t-ZrO2, -1% (110) biaxial strain / HSE06@PBE / theoretical direct gap Eg,dir: 6.132 eV [observed: ZrO2 (tetragonal, P42/nmc): smallest direct gap 5.87 eV (film, nanostructure, 5 nm layers in Al2O3 nanolaminate, Al2O3 absorption subtracted, optical transmission and reflection)]